First-principles data

We ran DFT-r2SCAN on Mo substituting for Al at the Σ3 (111)[1-10] symmetric tilt grain boundary in CsCl-type RuAl (1.62 solute atoms per nm²) (remark: not checked against measurements; the solute's site lies off the boundary plane) and found that its lowest segregation energy relative to the same kind of site in bulk RuAl (negative if bound) is 0.51 eV.